1. WMo3Se8 (space group Pmm2), sheared by +2.4% between the [100] and [010] axes: PBE mh* (harmonic average over directions) 0.857 m0
2. Li3ScAs2Mo2O14 (space group P-1): MACE-MPA-0 (machine-learned potential) (remark: without LO-TO splitting) highest-frequency Γ mode without LO–TO splitting 900 cm⁻¹